| crystal | space group | method | distance between the nearest hafnium and platinum atoms [Å] | distance between the nearest hafnium and cobalt atoms [Å] |
|---|---|---|---|---|
| Hf₂CoPt | No. 63 | r²SCAN | 2.72 | 2.75 |